First-principles data

When the point defect Sb_La in A-La2O3 (net spin moment: 1 μB for charge -1, 0 μB for charge -2, metastable defect configuration for charge -1) is calculated with DD-r2SCAN (remark: one charge is never the lowest (negative U); such values missed their lab check), the emission FWHM at 0 K for electron capture in charge state -1 is 0.46 eV.

We ran HSE06 hybrid DFT on Ba on Hf's site next to Ta on Hf's site in monoclinic HfO2 in P21/c (net spin 1 μB at charge 0 and 0 μB at charge -1, in a metastable form at charge -1) (remark: one charge is never the lowest (negative U); such values missed their lab check) and found that its emission FWHM at 0 K for electron capture in charge state 0 is 0.56 eV.